formula & functional & remark & result \\
\hline
amorphous Sb55In13Se32 & r²SCAN+rVV10 & a learned potential made the glass; this method failed its lab check; its conductivities tend to be low & thermal conductivity at 600 K from Allen-Feldman theory 0.182 W/mK \\
a-Se46Ge25Ga19Te10 & r²SCAN+rVV10 & a learned potential made the glass; this method failed its lab check; its conductivities tend to be low & thermal conductivity at 100 K from Allen-Feldman theory 0.171 W/mK; thermal conductivity at 150 K from Allen-Feldman theory 0.184 W/mK; thermal conductivity at 200 K from Allen-Feldman theory 0.190 W/mK; thermal conductivity at 250 K from Allen-Feldman theory 0.193 W/mK; thermal conductivity at 400 K from Allen-Feldman theory 0.196 W/mK; thermal conductivity at 500 K from Allen-Feldman theory 0.197 W/mK \\
amorphous Zr47Si29Y24 oxide & r²SCAN+rVV10 & a learned potential made the glass; this method failed its lab check; its conductivities tend to be low & thermal conductivity at 600 K from Allen-Feldman theory 0.996 W/mK \\
a-SnO2-ZnO-SiO2 (molar ratio 66:29:5) & r²SCAN+rVV10 & a learned potential made the glass; this method failed its lab check; its conductivities tend to be low & thermal conductivity at 100 K from Allen-Feldman theory 0.435 W/mK; thermal conductivity at 150 K from Allen-Feldman theory 0.576 W/mK; thermal conductivity at 200 K from Allen-Feldman theory 0.672 W/mK; thermal conductivity at 250 K from Allen-Feldman theory 0.738 W/mK; thermal conductivity at 400 K from Allen-Feldman theory 0.841 W/mK; thermal conductivity at 500 K from Allen-Feldman theory 0.873 W/mK \\
a-SnO2-ZnO (38 mol% ZnO, balance SnO2) & r²SCAN+rVV10 & a learned potential made the glass; this method failed its lab check; its conductivities tend to be low & thermal conductivity at 100 K from Allen-Feldman theory 0.440 W/mK; thermal conductivity at 150 K from Allen-Feldman theory 0.582 W/mK; thermal conductivity at 200 K from Allen-Feldman theory 0.681 W/mK; thermal conductivity at 250 K from Allen-Feldman theory 0.750 W/mK; thermal conductivity at 400 K from Allen-Feldman theory 0.856 W/mK; thermal conductivity at 500 K from Allen-Feldman theory 0.888 W/mK \\
a-Si0.4C0.6 (density 2.815 g/cm³) & r²SCAN+rVV10 & a learned potential made the glass; this method failed its lab check; its conductivities tend to be low & thermal conductivity at 100 K from Allen-Feldman theory 0.533 W/mK; thermal conductivity at 150 K from Allen-Feldman theory 0.858 W/mK; thermal conductivity at 200 K from Allen-Feldman theory 1.09 W/mK; thermal conductivity at 250 K from Allen-Feldman theory 1.25 W/mK; thermal conductivity at 400 K from Allen-Feldman theory 1.49 W/mK; thermal conductivity at 500 K from Allen-Feldman theory 1.56 W/mK \\
a-Ta2O5-La2O3-HfO2 (molar ratio 26.7:26:47.3) & r²SCAN+rVV10 & a learned potential made the glass; this method failed its lab check; its conductivities tend to be low & thermal conductivity at 600 K from Allen-Feldman theory 0.814 W/mK \\
a-As50Te35Sn15 & r²SCAN+rVV10 & a learned potential made the glass; this method failed its lab check; its conductivities tend to be low & thermal conductivity at 100 K from Allen-Feldman theory 0.145 W/mK; thermal conductivity at 150 K from Allen-Feldman theory 0.151 W/mK; thermal conductivity at 200 K from Allen-Feldman theory 0.153 W/mK; thermal conductivity at 250 K from Allen-Feldman theory 0.154 W/mK; thermal conductivity at 400 K from Allen-Feldman theory 0.156 W/mK; thermal conductivity at 500 K from Allen-Feldman theory 0.156 W/mK \\
a-Nb2O5-HfO2-Ta2O5-TiO2 (molar ratio 34.8:43.5:10.1:11.6) & r²SCAN+rVV10 & a learned potential made the glass; this method failed its lab check; its conductivities tend to be low & thermal conductivity at 100 K from Allen-Feldman theory 0.359 W/mK; thermal conductivity at 150 K from Allen-Feldman theory 0.491 W/mK; thermal conductivity at 200 K from Allen-Feldman theory 0.589 W/mK; thermal conductivity at 250 K from Allen-Feldman theory 0.661 W/mK; thermal conductivity at 400 K from Allen-Feldman theory 0.784 W/mK; thermal conductivity at 500 K from Allen-Feldman theory 0.825 W/mK \\
amorphous Ge25Se60Te15 & r²SCAN+rVV10 & a learned potential made the glass; this method failed its lab check; its conductivities tend to be low & thermal conductivity at 100 K from Allen-Feldman theory 0.120 W/mK; thermal conductivity at 150 K from Allen-Feldman theory 0.127 W/mK; thermal conductivity at 200 K from Allen-Feldman theory 0.130 W/mK; thermal conductivity at 250 K from Allen-Feldman theory 0.132 W/mK; thermal conductivity at 400 K from Allen-Feldman theory 0.134 W/mK; thermal conductivity at 500 K from Allen-Feldman theory 0.134 W/mK \\
a-Se72As23Ge5 & r²SCAN+rVV10 & a learned potential made the glass; this method failed its lab check; its conductivities tend to be low & thermal conductivity at 100 K from Allen-Feldman theory 0.133 W/mK; thermal conductivity at 150 K from Allen-Feldman theory 0.141 W/mK; thermal conductivity at 200 K from Allen-Feldman theory 0.144 W/mK; thermal conductivity at 250 K from Allen-Feldman theory 0.146 W/mK; thermal conductivity at 400 K from Allen-Feldman theory 0.148 W/mK; thermal conductivity at 500 K from Allen-Feldman theory 0.148 W/mK \\
a-Si0.32N0.18H0.5 (density 1.859 g/cm³) & r²SCAN+rVV10 & a learned potential made the glass; this method failed its lab check; its conductivities tend to be low & thermal conductivity at 600 K from Allen-Feldman theory 0.626 W/mK \\
a-ZnO-Ga2O3-WO3 (molar ratio 76.8:8.1:15.1) & r²SCAN+rVV10 & a learned potential made the glass; this method failed its lab check; its conductivities tend to be low & thermal conductivity at 100 K from Allen-Feldman theory 0.416 W/mK; thermal conductivity at 150 K from Allen-Feldman theory 0.526 W/mK; thermal conductivity at 200 K from Allen-Feldman theory 0.598 W/mK; thermal conductivity at 250 K from Allen-Feldman theory 0.647 W/mK; thermal conductivity at 400 K from Allen-Feldman theory 0.723 W/mK; thermal conductivity at 500 K from Allen-Feldman theory 0.746 W/mK \\
a-SiO2-B2O3-P2O5 (molar ratio 63:20.5:16.4) & r²SCAN+rVV10 & a learned potential made the glass; this method failed its lab check; its conductivities tend to be low & thermal conductivity at 600 K from Allen-Feldman theory 0.927 W/mK \\
a-ZrO2-Ta2O5-Lu2O3 (molar ratio 69.3:26.1:4.6) & r²SCAN+rVV10 & a learned potential made the glass; this method failed its lab check; its conductivities tend to be low & thermal conductivity at 100 K from Allen-Feldman theory 0.409 W/mK; thermal conductivity at 150 K from Allen-Feldman theory 0.569 W/mK; thermal conductivity at 200 K from Allen-Feldman theory 0.686 W/mK; thermal conductivity at 250 K from Allen-Feldman theory 0.772 W/mK; thermal conductivity at 400 K from Allen-Feldman theory 0.912 W/mK; thermal conductivity at 500 K from Allen-Feldman theory 0.956 W/mK \\
a-Sb28Se25Ge24Te23 & r²SCAN+rVV10 & a learned potential made the glass; this method failed its lab check; its conductivities tend to be low & thermal conductivity at 600 K from Allen-Feldman theory 0.159 W/mK \\
amorphous Hf74Ti26 oxide & r²SCAN+rVV10 & a learned potential made the glass; this method failed its lab check; its conductivities tend to be low & thermal conductivity at 600 K from Allen-Feldman theory 1.05 W/mK \\
a-HfO2-La2O3-SiO2 (molar ratio 64.8:11.7:23.5) & r²SCAN+rVV10 & a learned potential made the glass; this method failed its lab check; its conductivities tend to be low & thermal conductivity at 100 K from Allen-Feldman theory 0.366 W/mK; thermal conductivity at 150 K from Allen-Feldman theory 0.498 W/mK; thermal conductivity at 200 K from Allen-Feldman theory 0.595 W/mK; thermal conductivity at 250 K from Allen-Feldman theory 0.665 W/mK; thermal conductivity at 400 K from Allen-Feldman theory 0.778 W/mK; thermal conductivity at 500 K from Allen-Feldman theory 0.814 W/mK \\
a-Ta2O5-ZrO2-Al2O3-SiO2 (molar ratio 57.7:29.3:4.9:8.1) & r²SCAN+rVV10 & a learned potential made the glass; this method failed its lab check; its conductivities tend to be low & thermal conductivity at 100 K from Allen-Feldman theory 0.368 W/mK; thermal conductivity at 150 K from Allen-Feldman theory 0.496 W/mK; thermal conductivity at 200 K from Allen-Feldman theory 0.589 W/mK; thermal conductivity at 250 K from Allen-Feldman theory 0.657 W/mK; thermal conductivity at 400 K from Allen-Feldman theory 0.776 W/mK; thermal conductivity at 500 K from Allen-Feldman theory 0.816 W/mK \\
amorphous Al35Ti7Te58 oxide & r²SCAN+rVV10 & a learned potential made the glass; this method failed its lab check; its conductivities tend to be low & thermal conductivity at 100 K from Allen-Feldman theory 0.302 W/mK; thermal conductivity at 150 K from Allen-Feldman theory 0.402 W/mK; thermal conductivity at 200 K from Allen-Feldman theory 0.474 W/mK; thermal conductivity at 250 K from Allen-Feldman theory 0.528 W/mK; thermal conductivity at 400 K from Allen-Feldman theory 0.619 W/mK; thermal conductivity at 500 K from Allen-Feldman theory 0.649 W/mK \\
a-La2O3-TiO2 (molar ratio 41.8:58.2) & r²SCAN+rVV10 & a learned potential made the glass; this method failed its lab check; its conductivities tend to be low & thermal conductivity at 100 K from Allen-Feldman theory 0.401 W/mK; thermal conductivity at 150 K from Allen-Feldman theory 0.547 W/mK; thermal conductivity at 200 K from Allen-Feldman theory 0.651 W/mK; thermal conductivity at 250 K from Allen-Feldman theory 0.725 W/mK; thermal conductivity at 400 K from Allen-Feldman theory 0.840 W/mK; thermal conductivity at 500 K from Allen-Feldman theory 0.875 W/mK \\
a-Se68S27As5 & r²SCAN+rVV10 & a learned potential made the glass; this method failed its lab check; its conductivities tend to be low & thermal conductivity at 100 K from Allen-Feldman theory 0.119 W/mK; thermal conductivity at 150 K from Allen-Feldman theory 0.124 W/mK; thermal conductivity at 200 K from Allen-Feldman theory 0.125 W/mK; thermal conductivity at 250 K from Allen-Feldman theory 0.126 W/mK; thermal conductivity at 400 K from Allen-Feldman theory 0.127 W/mK; thermal conductivity at 500 K from Allen-Feldman theory 0.128 W/mK \\
a-Ge36Sb32Te32 & r²SCAN+rVV10 & a learned potential made the glass; this method failed its lab check; its conductivities tend to be low & thermal conductivity at 600 K from Allen-Feldman theory 0.161 W/mK \\
amorphous Si oxynitride with 64% N & r²SCAN+rVV10 & a learned potential made the glass; this method failed its lab check; its conductivities tend to be low & thermal conductivity at 600 K from Allen-Feldman theory 1.62 W/mK \\